DFT results

Compound & Symmetry & expt. & Theory & E_f [eV atom⁻¹] \\
\hline
Sc2(SeO3)3 & P63/m, no. 176 & Sc2(SeO3)3 (amorphous): formation enthalpy -660.91 kcal/mol (298 K, solution calorimetry) & DFT-r2SCAN & -1.94 \\
Zr6TaN7 & R-3 & - & DFT-r2SCAN & -1.80 \\